formula; symmetry; case; functional; result
Cs4Ga3BTe8; Cc; -; HSE; computed direct gap Eg^dir 1.87 eV
AcInGe; Cmcm; (151) surface plane; r²SCAN; specific surface energy 0.56 J m⁻²
Ba23Sr6CuO30; P1; -; PBE0; computed bandgap 3.35 eV
BiGa(BO3)2; C2; -; r²SCAN; clamped-ion permittivity ε∞ computed with the r2SCAN functional 3.45